Computed values

## HBr/m-ZrO2(-111) at a coverage of 5.3 HBr per nm², starting from the clean surface, 1.33 nm^2 surface supercell
rev-vdW-DF2//r²SCAN+rVV10 results
remark: a rebuilt layer, which a real surface needn't reach
change in vacuum level on surface modification, aligned to the potential in the slab interior: 1.07 eV

## a rearranged form of bare β-Si3N4(0001), after replacing 2 N by 3 O at 1.3 places per nm², 1.50 nm² cell
RPBE//r²SCAN+rVV10 results
remark: a rebuilt layer, which a real surface needn't reach
change in vacuum level on surface modification, aligned to the potential in the slab interior: 0.08 eV

## HF-dosed SiO2 (101) surface (α-cristobalite, initially 4.9 ≡Si-OH per nm², all single silanols) after adsorption of 3.7 HF per nm², 1.63 nm^2 surface supercell
RPBE//r²SCAN+rVV10 results
change in vacuum level on surface modification, aligned to the potential in the slab interior: 0.55 eV

## initially clean (0001) facet of α-phase Al2O3 with HCl adsorbed to a surface density of 7.3 × 10¹⁴ molecules/cm², 1.37 nm^2 surface supercell
r²SCAN+rVV10 results
remark: a rebuilt layer, which a real surface needn't reach
change in vacuum level on surface modification, aligned to the potential in the slab interior: 2.50 eV